Calculated properties

According to r2SCAN+SOC, AuCa2Pt (space group #38) has a N(E) within ~0.2 eV of E_F of 0.352 states/eV per atom and a mean Fermi speed of 6.637 10⁵ m/s. According to HSE06, a Pb dopant on a Tl site (PbTl) (site 1 of 2) in Br4InRbTl2 (space group #10) (1 in 8) (remark: doubtful: it includes the strain energy of another functional's geometry) has a substitution energy of 1.79 eV. According to HISS, an atomically thin sheet of Bi2Te3 (space group #160) (1 layer) has an electron affinity (EA) of 4.38 eV. As measured, Bi2Te3 (R-3m) has an electron affinity of 5.2 eV. At the BEEF-vdW level, a neutral Zn vacancy in Ca2Rh3Zn (space group R-3m) (24-atom cell, from the pure elements) (remark: doubtful: it includes the strain energy of another functional's geometry) shows a ΔE_f of 2.00 eV. According to HISS, a La2N4W(010) slab (space group #70) (10.6 Å film) (remark: doubtful: it includes the strain energy of another functional's geometry) has a surface energy per unit area of 1.37 J/m². According to r2SCAN+D3(BJ), neutral P on the Ga site (PGa) (next to 3 As and 1 P) in As2GaIn2P (space group #156) (48-atom cell, from the pure elements) (remark: doubtful) has a ΔE_f of 2.26 eV. According to PBEsol, Te substituting for As in CaCuAs (space group P63/mmc) (1 in 8) has a substitution energy of 0.67 eV. At the PBEsol level, Ge3Ta3TiV2 (space group #38) shows a N(E) within ~0.4 eV of E_F of 0.827 states/eV per atom, a near-E_F spin polarization of 10.32 %, a maximum local spin moment of 0.802 Bohr magnetons and a ΔH_mix relative to TiTaGe (P-62m) and VTaGe (P-62m) of 17.36 meV atom⁻¹. At the PET-OMat-S (machine-learned potential) level, Y4Co2NiGa (space group Pmm2) shows an E_form of -0.35 eV atom⁻¹. At the HSE06 level, a Br4CaLi2(110) slab (space group #12) (16.2 Å film) shows a computed bandgap of 5.64 eV. At the r2SCAN level, a neutral C interstitial (C_{i}) in NbSi6Ti5 (space group #71) (24-atom cell) (remark: doubtful: the average over energy may be far from the value at the Fermi level itself, and can even change the other way) shows a N(E) within ~0.4 eV of E_F of 0.548 states/eV per atom. At the rev-vdW-DF2 level, the (111) surface of PuRh3 (space group Pm-3m) (9.1 Å film) (remark: doubtful: it includes the strain energy of another functional's geometry) shows a surface energy per unit area of 2.22 J/m². At the r2SCAN level, a CoIr8(100) slab (space group #139) (4.0 Å film) shows a surface energy per unit area of 2.93 J/m². At the optB88-vdW level, a Ga2Rh2Sr(100) slab (space group #129) (8.7 Å film) shows a vacuum work function of 3.90 eV. According to r2SCAN, a neutral Cd vacancy in Mg2CdTeO6 (space group R3) (40-atom cell, from the pure elements) has a ΔE_f of 6.05 eV. At the WC level, a Ge dopant on an Al site (GeAl) in AlAsInSb (space group #160) (1 in 7) (remark: doubtful: it includes the strain energy of another functional's geometry) shows a substitution energy of 1.26 eV. At the r2SCAN level, B2Co2Sm (space group #139) shows an E_form of -0.40 eV atom⁻¹. According to PBEsol, a Mo dopant on a Fe site (MoFe) (site 4 of 4) in Co2Fe9Mn (space group #123) (1 in 18) has a N(E) within ~0.4 eV of E_F of 0.896 states/eV per atom, a near-E_F spin polarization of 8.31 %, a total magnetization of the cell of 47.47 Bohr magnetons and a maximum local spin moment of 2.563 Bohr magnetons. According to LDA, a Te dopant on a Br site (TeBr) (next to 2 Ge and 1 Mn) in Br6GeMn2 (space group #12) (1 in 24) has a total magnetization of the cell of 39 Bohr magnetons and a maximum local spin moment of 4.336 Bohr magnetons. According to mBEEF, HfZrSeTe3 (space group Cm) has a N(E) within ~0.4 eV of E_F of 0.189 states/eV per atom. According to PBEsol, a P dopant on a N site (PN) (site 2 of 2) in Al4CN3Zr8 (space group #164) (1 in 9) has a N(E) within ~0.4 eV of E_F of 0.379 states/eV per atom. At the HSE06 level, C2Mo3N2Ti (space group #156) shows a N(E) within ~0.4 eV of E_F of 0.248 states/eV per atom, a near-E_F spin polarization of -9.29 % and a maximum local spin moment of 0.521 Bohr magnetons. At the r2SCAN level, the (10-10) surface of PdNiIn3 (space group P-3m1) (3.8 Å film) shows a vacuum work function of 4.28 eV. At the LDA level, Fe3S4Tl2 (space group #12) shows a N(E) within ~0.4 eV of E_F of 0.787 states/eV per atom.